{"compound": "Ba12Al2Zn", "space_group": "I4/m, #87", "method": "HSE12s", "calculated band gap E_g [eV]": 0.00}